DFT results

compound, space group, method, remark, SnF3–PbF3 mixing energy (Fm-3m endmembers as reference) [meV/atom]
SnPb3F12, "P4/mmm, No. 123", Hartree-Fock, doubtful: it includes the strain energy of another functional's geometry, -153.9